DFT results

Task: estimate the r2SCAN+rVV10 result for perovskite-type SrTiO3 in which barium replaces 2 of the strontium atoms and hafnium replaces 2 of the titanium atoms in 8 formula units (single SQS, fully relaxed, space group Cc, pseudocubic a ≤ b ≤ c) (remark: not checked against measurements; omits the quantum motion that keeps real SrTiO3 non-polar; includes local shifts around the defects).
Answer: mean polar off-centring of titanium along the a axis 0.060 angstrom, mean polar displacement Δ_Ti along b 0.060 angstrom and average polar shift of Ti in the c direction 0.130 angstrom

Task: estimate the r2SCAN+rVV10 result for the etch step (*Ge)(*Si)GeF2 + F2(g) → (*Ge)GeF3 + *SiF (F2 breaking the Ge-Si back bond; once the site has reacted with 1 F2) on (100) surface of Si0.5Ge0.5 in the 2×1 reconstruction with one F at each end of every dimer (the Ge whose 2.40 Å bond is severed, initially bonded to F (1.72, 1.78 Å), Si (2.40 Å) and Ge (2.43 Å), simulation cell of 1.22 nm²) (remark: a ligand bridges two atoms, which the equation doesn't show; one random arrangement of the alloy; other bonds change too).
Answer: vibrational zero-point correction to the product energy with respect to the infinitely separated reactants 0.05 eV